Computed values

SrWN3 in P21/c, monoclinic was studied in r2SCAN, where its enthalpy of formation equals -0.79 eV/atom.